Computed values

clean (100) surface of MgO, surface Mg atom (bonded to 5 O, and to O of the adsorbate; 0.1 Å above the adsorbate-free surface's top heavy atom; one of 2 alike) beside reacted acetylacetone (enol) (split into C5H7O2 (on Mg) and H (on O)), adsorbed at an areal density of 0.71/nm² by HSE06 ΔSCF on r2SCAN+rVV10 geometries (remark: other products may be lower) → XPS chemical shift of Mg 2p3/2 from the substrate component 0.58 eV